crystal, case, method, remark, "energy of the transition state less that on the clean surface, both relative to the gas [eV]"
"*N2O → *NO + *N on CH2CHCHCH2*-precovered Ru(0001), 2.0 CH2CHCHCH2* nm⁻²", simulation cell of 1.02 nm² in the surface plane, optB88-vdW//rev-vdW-DF2, the same calculation in rev-vdW-DF2 missed its lab check on clean surfaces' barriers; the clean surface's value is doubtful, -0.23
the reaction Ni(iPr-amd)2* → Ni(CH3CH(CH2)NC(CH3)NCH(CH3)CH3)(iPr-amd)* + H* on Al/Ni-terminated NiAl(110) precovered with 3.0 C2H5 per nm², "1.64 nm² cell, iPr-amd: N,N'-diisopropylacetamidinate", r²SCAN+rVV10//rev-vdW-DF2, the same calculation in rev-vdW-DF2 missed its lab check on clean surfaces' barriers; the surface itself rearranges; the clean surface was searched harder than the layer; it binds differently on the clean surface, 1.60
reaction Co(CH2CHCH2)(CO)3* → Co(CH2CHCH2)(CO)2* + CO* on Co/Si-terminated CoSi(100) precovered with 5.1 CH3 per nm², simulation cell of 1.56 nm² in the surface plane, rev-vdW-DF2, this method missed its lab check on clean surfaces' barriers; the clean surface's value is doubtful, 0.91
reaction MoCp(CO)2(NO)* → MoCp(CO)2* + NO* on Mo(110) precovered with 9.1 CO per nm², simulation cell of 1.75 nm² in the surface plane, r²SCAN+rVV10//rev-vdW-DF2, "the same calculation in rev-vdW-DF2 missed its lab check on clean surfaces' barriers; the barrier may be too high, as the path starts above the reactants' lowest state; the saddle has no imaginary mode on a rigid slab; a lower path, on which other bonds change too, may exist", 2.44
the reaction HCOOH* → CHOH* + O* on Rh(211) precovered with 1.7 (MeCp) per nm², 1.78 nm² cell, RPBE//rev-vdW-DF2, the layer has a lower arrangement that the search missed; the clean surface's cell may differ in width, 0.00
HCHO* → CH2* + O* on Ir(111) at a MeCp precoverage of 1.9 nm⁻², simulation cell of 1.61 nm² in the surface plane, RPBE//rev-vdW-DF2, the clean surface's cell may differ in width, 0.25
reaction Ni(CH2CHCH2)(Cp)* → Ni(cyclo[CCHCHCHCH])(CH2CHCH2)* + H* on Ni/Si-terminated NiSi(111) precovered with 7.8 Ni per nm², simulation cell of 1.16 nm² in the surface plane, RPBE//rev-vdW-DF2, it binds differently on the clean surface, -1.40
reaction Cu(dmap)2* → Cu(CH3N(CH3)CH2CH(CH2)O)(dmap)* + H* on Al-terminated θ-CuAl2(001) precovered with 1.6 dmap per nm², "1.83 nm² cell, dmap: 1-dimethylamino-2-propoxide", rev-vdW-DF2, "this method missed its lab check on clean surfaces' barriers; the surface itself rearranges; the layer rearranges into a higher form than its reference, and a lower one may exist; it binds differently on the clean surface", 1.55
the reaction NiCp(NO)* → Ni(cyclo[CCHCHCHCH])(NO)* + H* on Si-terminated NiSi2(111) precovered with 2.6 N(CH3)2 per nm², 1.15 nm² cell, rev-vdW-DF2, "this method missed its lab check on clean surfaces' barriers; the barrier may be too low, as DFT didn't follow the whole path; it binds differently on the clean surface", 0.43
the reaction Ta(CH3O)4* → Ta(CH3O)3* + CH3O* on Al-terminated Al3Ta(110) precovered with 10.8 O per nm², 1.4 nm² cell, r²SCAN+rVV10//rev-vdW-DF2, "the same calculation in rev-vdW-DF2 missed its lab check on clean surfaces' barriers; the layer has a lower arrangement that the search missed; the barrier may be too high, as the path starts above the reactants' lowest state; the saddle has no imaginary mode on a rigid slab; the surface itself rearranges; counts from the reactant's rearranged layer; the barrier may be too low, as DFT didn't follow the whole path", -0.28
the reaction Ti(CH3CH(CH3)O)4* → Ti(CH3CH(CH3)O)3(CH3C(CH3)O)* + H* on Si-terminated C54-TiSi2(111) precovered with 4.4 I per nm², 1.82 nm² cell, r²SCAN+rVV10//rev-vdW-DF2, the same calculation in rev-vdW-DF2 missed its lab check on clean surfaces' barriers; it binds differently on the clean surface, 1.55